Calculations on interstitial O near the interface of monoclinic HfO2(001) on amorphous SiO2 (0.3 Å into the monoclinic HfO2 from interface 2, bonded to 2 O at charge +2, bonded to 2 Hf + 1 Si at charge -2) with HSE06 (remark: one site in one model; shallow levels aren't counted; the defect moves or rebonds away from this site; its depth differs with its charge) yield a most stable charge state for EF at the valence band maximum of monoclinic HfO2 of 2 e and a stable charge with the Fermi level at the CBM of monoclinic HfO2 of -2 e.